Simulation summary

r2SCAN gives an H atom (neighbours Zn at 1.58 Å (which has 2 O), Zn at 1.88 Å (4 O); nearest O at 2.47 and 2.62 Å) at an O vacancy with one H 2.3 Å away (charge 0; as H on metal; the missing O was bonded to 1 Ga and 2 Zn; the metals nearest to the vacant site are Ga at 1.6 Å, Zn at 2.0 Å, Zn at 2.7 Å, Ga at 3.0 Å and Ga at 3.7 Å) in low-density a-InGaZnO4 (ρ = 5.53 g/cm³) (remark: a learned potential made the glass; the structure isn't a minimum in HSE06; it may ionize in a larger cell; this form is never the stable one in HSE06) an integrated s spin density within the atom's PAW sphere of 0.056 electrons.
r2SCAN predicts that an O atom (neighbours Ga at 1.84 Å (which has 3 O), Ga at 1.86 Å (4 O), Zn at 2.05 Å (5 O); 2.75 Å from the defect) at an O vacancy holding one H (charge 0; as H on metal; the missing O was bonded to 2 Ga and 1 Zn; nearest metals Ga at 1.7 Å, Ga at 1.9 Å, Zn at 2.6 Å, Ga at 3.0 Å and Ga at 3.2 Å) in amorphous multicomponent oxide with In, Ga and Zn cations in a mole ratio of 1:2:1 (remark: a learned potential made the glass; it may ionize in a larger cell; this form is never the stable one in HSE06) has an integrated s spin density within the atom's PAW sphere of 0.004 electrons and a p-orbital spin population in the atom's PAW sphere of 0.049 electrons.
r2SCAN gives a Zn atom (neighbours O at 1.91, 1.92 and 1.99 Å; nearest metal Zn at 2.74 Å; 2.15 Å from the defect) with the most spin in its sphere at an O vacancy with one H 4.3 Å away (charge 0; as H on metal; the missing O was bonded to 2 In and 2 Zn; the metals nearest to the vacant site are Zn at 1.9 Å, In at 2.1 Å, Zn at 2.2 Å, Zn at 2.6 Å and Zn at 3.2 Å) in amorphous In-Ga-Zn oxide (In:Ga:Zn = 1:1:2) (remark: a learned potential made the glass; it may ionize in a larger cell; this form is never the stable one in HSE06) an integrated s spin density within the atom's PAW sphere of 0.040 electrons, a p-orbital spin population in the atom's PAW sphere of 0.036 electrons and an on-site d spin population (PAW sphere) of 0.004 electrons.
LAK on r2SCAN geometries gives an O atom (neighbours Ga at 1.83 Å (which has 3 O), Ga at 1.88 Å (4 O), Zn at 2.17 Å (4 O); 3.16 Å from the defect) at an O vacancy holding one H (charge 0; as H on metal; the missing O was bonded to 2 Ga and 2 Zn; nearest metals Ga at 1.8 Å, Ga at 2.0 Å, Zn at 2.1 Å, Zn at 2.7 Å and Zn at 2.8 Å) in amorphous Ga-Zn oxide (Ga:Zn = 2:1) (remark: a learned potential made the glass; this form is never the stable one in HSE06) an integrated s spin density within the atom's PAW sphere of 0.006 electrons and a p-orbital spin population in the atom's PAW sphere of 0.035 electrons.
HSE06 on r2SCAN geometries gives a Ga atom (neighbours O at 1.82, 1.89 and 1.89 Å; H at 1.58 Å; nearest metal In at 2.87 Å; 1.58 Å from the defect) at an O vacancy holding one H (charge 0; as H on metal; the missing O was bonded to 1 In and 2 Ga; nearest metals Ga at 1.8 Å, Ga at 1.9 Å, In at 2.5 Å, In at 3.3 Å and Ga at 3.4 Å) in amorphous In-Ga oxide (In:Ga = 1:2) (remark: a learned potential made the glass; this form is never the stable one in HSE06) an integrated s spin density within the atom's PAW sphere of 0.034 electrons, a p-orbital spin population in the atom's PAW sphere of 0.036 electrons and an on-site d spin population (PAW sphere) of 0.002 electrons.
HSE06 on r2SCAN geometries gives an H atom (neighbours In at 1.78 Å (which has 4 O), In at 2.12 Å (4 O), Zn at 2.19 Å (4 O); nearest O at 2.26 and 2.66 Å) at an O vacancy with one H 2.5 Å away (charge 0; as H on metal; the missing O was bonded to 1 In, 1 Ga and 2 Zn; the metals nearest to the vacant site are Ga at 1.8 Å, Zn at 2.1 Å, In at 2.4 Å, Zn at 2.5 Å and Ga at 3.3 Å) in amorphous multicomponent oxide with In, Ga and Zn cations in a mole ratio of 1:1:4 (remark: a learned potential made the glass; this form is never the stable one in HSE06) an integrated s spin density within the atom's PAW sphere of 0.009 electrons.
r2SCAN predicts that a Ga atom (neighbours O at 1.82, 1.83, 1.83 and 1.98 Å; nearest metal Ga at 3.00 Å; 4.38 Å from the defect) at an O vacancy with one H 3.2 Å away (charge 0; as H on metal; the missing O was bonded to 2 Ga and 1 Zn; the metals nearest to the vacant site are Ga at 1.6 Å, Zn at 1.7 Å, Zn at 2.6 Å, Ga at 3.1 Å and Ga at 3.2 Å) in a-GaZnO (Ga:Zn = 1:1) (remark: a learned potential made the glass; this form is never the stable one in HSE06) has an integrated s spin density within the atom's PAW sphere of 0.001 electrons, a p-orbital spin population in the atom's PAW sphere of 0.002 electrons and an on-site d spin population (PAW sphere) of 0.001 electrons.
r2SCAN predicts that a Zn atom (neighbours O at 1.86, 1.88 and 1.94 Å; nearest metal In at 2.97 Å; 4.1 Å from the defect) at an O vacancy holding one H (charge 0; as H on metal; the missing O was bonded to 1 In, 1 Ga and 1 Zn; nearest metals Ga at 2.0 Å, In at 2.1 Å, Zn at 2.5 Å, Zn at 3.3 Å and Zn at 3.7 Å) in amorphous In-Ga-Zn oxide (In:Ga:Zn = 5:1:6) (remark: a learned potential made the glass; it may ionize in a larger cell; this form is never the stable one in HSE06) has an integrated s spin density within the atom's PAW sphere of 0.003 electrons, a p-orbital spin population in the atom's PAW sphere of 0.015 electrons and an on-site d spin population (PAW sphere) of 0.017 electrons.